* Al for Si in plane 2 (site 1, with 4 Si as neighbours) at a contact of amorphous Zr0.50Si0.50 on Si, sample 1: r2SCAN (VASP, relaxed) bulk-to-site segregation energy -0.936 eV, electron SBH shift 0.201 eV, change in volume relative to the undoped structure -2.50 Å^3
* Ge jump across Si(II)-O-Si(III) bridge no. 12 (bond angle 134°) in model D of the SiO2/Si(110) interface: PET-MAD (a learned potential) formation energy with respect to the atom in crystalline silicon 3.56 eV, E_final − E_initial for the jump 0.323 eV
* Σ17(334) GB of Mo containing a monovacancy at the compact Mo site: r2SCAN (our DFT code, relaxing) E_seg per defect -3.02 eV, GB expansion eGB 0.203 Å, specific resistance 0.7566 fΩ m²
* O2 on O-precovered Pd(111) (θO = 3/8 ML, O away from the pair): the mean of r2SCAN and BEEF-vdW O2 dissociation barrier height 0.66 eV, O2 dissociative adsorption energy E_ads -0.334 eV
* Σ9(114) grain boundary in Cu with S in hole 1 and its tight atom taken out: PET-MAD (a learned potential) E_seg per defect -0.463 eV, GB expansion eGB 0.878 Å
* -4%-strained silver (111) surface with adsorbed O atoms: BEEF-vdW (Quantum ESPRESSO, free layers: 2, k points: 12, layers: 4) adsorption energy of oxygen at a coverage of 1/4 ML -0.0897 eV, change in surface work function upon adsorption of 1/4 ML 1.71 eV
* O hopping along Si²⁺-NH(for O)-Ge(for Si²⁺) at a Si(001)/SiO2 interface, model A (across 10: Si-O-Si 139°) at +2.5% strain: PET-MAD (a learned potential) formation energy with respect to the atom in crystalline silicon 2.58 eV, migration barrier Em 0.254 eV
* (11-23) ruthenium grain boundary containing a substitutional sulfur impurity at its compact site: PET-MAD (a learned potential) E_seg per defect -1.76 eV, GB expansion eGB 0.633 Å
* oxygen on a monolayer of Re on Ir on W(110) at +5% strain: PET-MAD (a learned potential) adsorption energy of oxygen at a coverage of 1/4 ML -5.63 eV, oxygen adsorption energy for the coverage step from 1/4 to 1/2 ML -4.40 eV, oxygen adsorption energy for the coverage step from 1/2 to 1 ML -3.99 eV, O–surface stretching frequency at 1/4 ML 412 cm^-1
* carbon diffusion via the Si¹⁺-O-Ge route with germanium substituted for Si⁴⁺ in model A of the Si(110)/SiO2 interface (across path 28, Si-O-Si bond angle 150°) at a strain of -0.1%: PET-MAD (a learned potential) formation energy with respect to the atom in crystalline silicon 2.98 eV, E_final − E_initial for the jump -0.437 eV
* Σ5(310) GB in Rh with interstitial F at site 1: PET-MAD (a learned potential) E_seg per defect -1.36 eV, GB expansion eGB 0.686 Å
* compound H2(HO)Si–OSiF3: ωB97M-V (PySCF, def2-TZVPD, basis: def2-QZVPPD) bond energy E(Si–O) 6.236 eV, F-atom reaction energy -0.606 eV
* Si-site Sb at the junction of amorphous Ti0.50Si0.50 with Si (sample no. 17, layer 2, site no. 4, local environment: 3 Ti, 3 Si): r2SCAN (VASP, relaxed) bulk-to-site segregation energy -1.02 eV, electron SBH shift -0.218 eV, change in volume relative to the undoped structure 11.8 Å^3
* In_Ge in the film at the a-Ti0.50(Si,Ge)0.50/Si0.5Ge0.5 interface (sample 17, site 1, neighbors: 3 Ge, 1 Si): PET-MAD (a learned potential, unrelaxed) bulk-to-site segregation energy -0.57 eV
* P hopping along O-Sn(for Si⁴⁺)-O at a Si(001)/SiO2 interface, model A (around 20: Si-O-Si 144° and 132°): HSE06 (CP2K, on a learned potential's structure, spin orbit: False) E_final − E_initial for the jump -1.32 eV, migration barrier Em 0.388 eV
* Si0.5Ge0.5/amorphous Ti0.50(Si,Ge)0.50 interface (sample 14) with B in place of Si at site 1 of layer 4 (neighboring atoms: 2 Ge and 2 Si): r2SCAN (VASP, unrelaxed) bulk-to-site segregation energy -0.312 eV, electron SBH shift 0.694 eV
* oxygen on Zr(0001), after 1 L of O2 at 600 K: the mean of r2SCAN and BEEF-vdW differential E_ads(O) at final coverage -6.04 eV, mean ΔE_ads per adsorbed O atom -6.04 eV
* In-doped a-Ti0.50Si0.50/Si contact (sample 8, dopant on Si site 1 in plane 1, with 4 Si neighbors): a tunnelling model on r2SCAN (VASP, relaxed, spin orbit: False) log10 of the specific contact resistance in Ω cm² -8.96
* Ga substituting for Ge in plane 5 (site 3, 1 Ge and 3 Si neighbors) at the a-Ti0.33(Si,Ge)0.67/Si0.5Ge0.5 interface, sample 4: HSE06+SOC bulk-to-site segregation energy -0.467 eV, electron SBH shift 1.01 eV
* Si0.5Ge0.5/amorphous Ti0.50(Si,Ge)0.50 interface (sample 12) with As in place of Si at site 1 of layer 1 (neighboring atoms: 2 Ge and 2 Si): r2SCAN (our DFT code, unrelaxed, k points: 4) bulk-to-site segregation energy -0.995 eV, electron SBH shift -0.441 eV
* Σ17(410) GB of Cu with its spacious and compact Cu sites both vacant: PET-MAD (a learned potential) E_seg per defect -0.335 eV, grain boundary excess energy 1.99 J/m2, GB expansion eGB 0.842 Å
* P hopping along Si⁰-Si¹⁺-O at a thick Si(001)/SiO2 interface, model D (entry 38: Si-Si 2.33 Å, Si-O-Si 145°) at -3.0% strain: HSE06 hybrid DFT formation energy with respect to the atom in crystalline silicon 3.32 eV, E_final − E_initial for the jump -0.885 eV, migration barrier Em 1.20 eV
* Ru(10-11) GB with O_i at site 3: LDA (SIESTA, on a learned potential's structure, single-ζ) specific resistance 0.5794 fΩ m²
* B-segregated Σ3(111) Co GB (9-fold cell, interstitial site 1): r2SCAN (VASP, mesh ang: 24) E_seg per defect -0.166 eV, grain boundary excess energy 0.121 J/m2